Calculated properties

first transition state in the aqueous cleavage of the Zr-O bond of Zr(OH)3-OZr(OH)3 (a cluster model of ZrO2) by acetic acid, 3 further explicit waters, etchant at 1 mol/L, a path on which the metal first binds the new group; at this point: Zr-O forms and H transfer
functional: ωB97M-V/SMD//B3LYP-D4
Zr-O Wiberg bond order (bond to the leaving group): 0.45
intrinsic atomic orbital charge on the central Zr: 1.79 e
intrinsic atomic orbital charge on the leaving O: -0.82 e
Zr-O Wiberg bond order (forming bond): 0.04

the fourth transition state in the aqueous cleavage of the Zr-O bond of Zr(OH)2F-OZr(OH)3 (a cluster model of ZrO2) by H2O2 (keeping its O-O bond), 3 further explicit waters, etchant at 1 mol/L, a path on which the metal first binds the new group; at this point: 2 H transfers
functional: ωB97M-V/SMD//B3LYP-D4
Zr-O Wiberg bond order (bond to the leaving group): 0.66
intrinsic atomic orbital charge on the central Zr: 1.81 e
intrinsic atomic orbital charge on the leaving O: -0.84 e

transition state 2 of the Zr(OH)3-OZr(OH)3 + H2PO4⁻ reaction in aqueous solution (Zr–O scission, cluster model of ZrO2), 3 further explicit waters, etchant at 1 mol/L, a path on which the metal first binds the new group; at this point: H transfer
functional: ωB97M-V/SMD//B3LYP-D4
Zr-O Wiberg bond order (bond to the leaving group): 0.25
intrinsic atomic orbital charge on the leaving O: -0.74 e

the second transition state in the aqueous cleavage of the Zr-O bond of ZrF3-OSi(OH)3 (a cluster model of a silicate of Zr) by H3PO4, 3 further explicit waters, etchant at 1 mol/L, a path on which the metal first binds the new group; at this point: H transfer
functional: ωB97M-V/SMD//B3LYP-D4
Zr-O Wiberg bond order (bond to the leaving group): 0.39
intrinsic atomic orbital charge on the central Zr: 1.89 e
intrinsic atomic orbital charge on the leaving O: -0.93 e

first intermediate in the aqueous cleavage of the Zr-O bond of Zr(OSiH3)2(OH)-OSiH3 (a cluster model of a silicate of Zr) by H2O2 (keeping its O-O bond), 3 further explicit waters, etchant at 1 mol/L, a path on which the metal first binds the new group; at this point: with the bond whole and a new group other than water on the metal
functional: ωB97M-V/SMD//B3LYP-D4
Zr-O Wiberg bond order (bond to the leaving group): 0.82
intrinsic atomic orbital charge on the central Zr: 1.72 e
intrinsic atomic orbital charge on the leaving O: -0.93 e